We ran PBEsol at r2SCAN's lattice on C on As's site next to S on As's site in zinc-blende GaAs (F-43m) (charge 0, Cs symmetry) and found that its average C–Ga bond length (4 bonds of the defect C, 64-site supercell, single k-point) is 2.045 Å and its average S–Ga bond length (3 bonds of the defect S, 64-site supercell, single k-point) is 2.457 Å.